When a (10$\bar{1}$0) slab of Sr$_2$HfS$_3$ (space group P6$_3$/mmc) is calculated with r2SCAN+rVV10, the surface energy is 0.77 J/m². When MgMnTe2 (space group P3m1) is calculated with r2SCAN+rVV10, the density is 4.36 g/cm³, the energy above competing phases is 74 meV/atom and the cohesive energy is 3.30 eV/atom. We ran r2SCAN+U on Cu2FeSc2RhO7 (space group R3m) and found that its shear modulus is 51 GPa and its Young's modulus is 139 GPa. When HgNiSe2 (space group P-1) (no spin) is calculated with r2SCAN+rVV10, the volume is 20.1 Å³ per atom. When Sr2Th4H13 (space group Pmmm) is calculated with r2SCAN, the magnetic moment is 0.00 μB per atom. When BaAg$_2$O$_2$ (space group I4$_1$/amd) is calculated with AFQMC on cohesion (against r2SCAN), the correction by AFQMC to the cohesive energy is -0.08 eV per atom. When ReB (space group Cmcm) is calculated with r2SCAN, the shear modulus is 125 GPa and the Young's modulus is 336 GPa. When LaLuV$_2$O$_6$ (space group P2$_1$) is calculated with r2SCAN+U, the magnetic moment is 0.00 μB per atom.